| crystal | space group | method | remark | formation energy from the elements [eV per atom] |
|---|---|---|---|---|
| ordered Pt5Sn0.5Ge0.5 | P-1 | HSE06 | - | -0.27 |
| Mg1 S5 Se1 Zn5 | Cm | LAK | doubtful: it includes the strain energy of another functional's geometry | -1.16 |
| Al1 Au1 Mn1 Ru1 | F-43m | mBEEF | - | -0.46 |
| Cu2HfSTe2 | C2/m | MS-B86bl | doubtful: it includes the strain energy of another functional's geometry | -0.61 |